First-principles data

crystal, space group, system, functional, remark, result
Ca4Li5MgN8PSi, "Pm, no. 6", -, PBE0, -, V/N 11 Å³ per atom
CuS7SiY3, "P6_3, no. 173", -, DFT-HSE06, -, net spin moment 0.0 μB/atom
Ba2O6TeZr, "R3m, no. 160", -, DFT-r2SCAN, -, formation energy -2.7 eV atom⁻¹
Hg2Ni3O8, C2/m, -, r²SCAN+U, -, K_0 154 GPa
Na2PoO4, Pbcn, -, DFT-r2SCAN, -, net spin moment 0.0 μB/atom
EuMgHg10Se4S8, P1, -, r²SCAN+rVV10, -, modulus of rigidity 12 GPa; Young modulus 32 GPa
C14 Al2Hf, "P6_3/mmc, no. 194", -, DFT-PBEsol, -, net spin moment 0.0 μB/atom
AgPt4Sn5, "Cmcm, no. 63", -, DFT-r2SCAN, -, V/N 21 Å³ per atom
Ag4LuS8Sc3(011) surface, "Pm, no. 6", -, DFT-r2SCAN, perhaps lowered by a distortion, surface formation energy 0.5 J/m^2
AlAs6Ga3In2, "P1, no. 1", -, evGW0, -, calculated bandgap energy 1.4 eV
Bi3KSr7Te3, "R3, no. 146", -, r²SCAN+rVV10, -, density ρ 5.43 g/cc; energy above the convex hull of competing phases 26 meV per atom; cohesive energy (E_coh) 3.57 eV atom⁻¹
Mg11S16TiZn4, "P1, no. 1", -, DFT-r2SCAN, -, modulus of rigidity 22 GPa; Young modulus 60 GPa
Li20Al4H7F25, R3, -, DFT-r2SCAN, -, V/N 9 Å³ per atom
Ni3ZnC, Pm-3m, -, DFT-r2SCAN, -, modulus of rigidity 62 GPa; Young modulus 169 GPa
Bi3In5O12, "Ia-3d, no. 230", -, r²SCANh, -, calculated E_g (direct) 3.69 eV; calculated E_g (with SOC) 3.22 eV; density ρ 8.04 g/cc; energy above the convex hull of competing phases 129 meV per atom
Ag2HgSnTe4(101) surface, "I-42m, no. 121", -, r²SCAN+rVV10, perhaps lowered by a distortion, surface formation energy 0.4 J/m^2
AlCs2In2, "Immm, no. 71", -, r²SCAN+rVV10, -, net spin moment 0.0 μB/atom
Ti2FeCo3Ge2, Pn-3m, (111) surface, DFT-r2SCAN, -, surface formation energy 2.3 J/m^2
cubic perovskite CsF3Hg, -, -, DFT-r2SCAN, -, net spin moment 0.0 μB/atom
Bi3C2Ti4, "Immm, no. 71", -, r²SCAN+rVV10, -, formation energy -0.5 eV atom⁻¹
SSeSi, "P2_1/c, no. 14", -, DFT-HSE06, -, calculated bandgap energy 3.5 eV
Cu4Sn4Ti3, "P-43m, no. 215", -, DFT-r2SCAN, -, V/N 19 Å³ per atom
As3Ba2Nb, "Pnma, no. 62", -, DFT-HSE06, -, calculated bandgap energy 0.9 eV
Mg3WN4, Pmn21, (010) surface, band alignment in G0W0 (on r²SCAN's bands), -, "IP (G0W0, most stable surface) 6.16 eV; electron affinity χ at the G_0W_0 level 0.85 eV"